Cu₄PtCo₂ [#44] was studied in SevenNet-l3i5 (machine-learned potential), where its ΔH_f equals 0.05 eV atom⁻¹.

In₃WMo₂O₁₂ [#12] was studied in r²SCAN, where its average distance from the In site to its 6 nearest neighbors equals 2.154 Å.

Within MACE-MPA-0 (machine-learned potential), Al₂CdO₄ [#111] is found to have a mean atomic volume of 13.5 Å³/atom.

Ga₆PAs₂Sb₃ [#1] was studied in PET-MAD-S 1.6 (machine-learned potential), where its elastic Debye temperature θ_D equals 292.4 K.

AuCl₃ [#14] (-1% [100] uniaxial strain) was studied in evGW0@r²SCAN, where its computed band gap equals 4.01 eV.

CrRb₃H₆ [#225] was studied in r²SCAN, where its mean atomic volume equals 17.2 Å³/atom.

Lu₃Si [#221] was studied in HSE12, where its computed band gap equals 0.00 eV.

Within LDA, Pd6AlSb [Amm2] is found to have a computed band gap of 0.00 eV.

Within GGA-PBEsol, Al₄Pd₃CoSr₂ [#115] is found to have a density of states N(E) averaged over approximately E_F ± 0.2 eV of 0.640 states/eV per atom and a DOS spin polarization near E_F of 8.80 %.

Within PET-OMat-S (machine-learned potential), La3CuHfSe7 [P63] is found to have a ΔH_f of -1.60 eV atom⁻¹.

Within HSE06, Cd₂Zn₂Y₂Mg [#2] is found to have a computed band gap of 0.00 eV.

Within HSE06, MoSrS₄ [#141] (+4.5% equibiaxial strain in (001)) is found to have a computed band gap of 2.01 eV.